Calculated properties

## clean a-HfO₂ surface, reaction Ru(tmm)(CO)3 → Ru(tmm)(CO)2* + CO (Ru(tmm)(CO)3 = tricarbonyl(trimethylenemethane)ruthenium), cell footprint 1.19 nm²
optB88-vdW//r²SCAN+rVV10 results
remark: r2SCAN+rVV10 missed its lab check on barriers; one patch of a glass that a learned potential made; the adsorbed molecule has a nearly broken bond
reaction barrier from the adsorbed state: 1.24 eV

## bare ruthenium(0001), reaction HfCl4 → HfCl3* + Cl* at a full inhibitor layer of butyltrihydroxysilane (bound by Si(nBu)(OH)3 → SiC4H11O3* + ½ H2; 5.1 per nm²), less one molecule per cell,, 1.57 nm² supercell, gas pressure 10 Pa
transition-state theory on rev-vdW-DF2//r²SCAN+rVV10 results
remark: not checked against measurements; from a constrained structure, not a true saddle; the rate leaves out the wait in a deeper state, so may be far too fast; the reference layer relaxed to a lower form; the top may be a constrained point on the way into the layer; with estimated vibrations
log10(net TOF / s⁻¹) at 150 °C, without competing reactions: -8.2
log10(net TOF / s⁻¹) at 250 °C, without competing reactions: -6.7
log10(net TOF / s⁻¹) at 350 °C, without competing reactions: -5.7

## clean (100) surface of TiN, reaction [C4H7O2]* + Ru(tmm)(CO)3 → [C4H7O2]Ru(tmm)(CO)2* + CO (Ru(tmm)(CO)3 = tricarbonyl(trimethylenemethane)ruthenium) at a full inhibitor layer of butanoic acid (bound by nPrCOOH → C4H7O2* + ½ H2; 5.6 per nm²), 1.78 nm² supercell, gas pressure 10 Pa
transition-state theory on optB88-vdW//r²SCAN+rVV10 results
remark: not checked against measurements; from a constrained structure, not a true saddle; its electronic state is in doubt; the final products' energy is unknown; with estimated vibrations
log10(net TOF / s⁻¹) at 150 °C, without competing reactions: -84.9
log10(net TOF / s⁻¹) at 250 °C, without competing reactions: -69.1
log10(net TOF / s⁻¹) at 350 °C, without competing reactions: -58.4

## (101)-oriented α-cristobalite SiO₂ capped with 4.9 Cl atoms per nm² of surface, reaction MoCl5 → MoCl4(Cl)* + Cl* (in which the surface's Si-Cl bond parts, with what it took from the surface in brackets), 1.63 nm² supercell, gas pressure 10 Pa
transition-state theory on rev-vdW-DF2//r²SCAN+rVV10 results
remark: this method missed its lab check on sticking probabilities; the product can fall back, so it assumes a further step that takes 1 s
log10(net TOF / s⁻¹) at 150 °C, without competing reactions: -14.3
log10(net TOF / s⁻¹) at 250 °C, without competing reactions: -11.9
log10(net TOF / s⁻¹) at 350 °C, without competing reactions: -10.8
log10(net TOF / s⁻¹) at 450 °C, without competing reactions: -10.9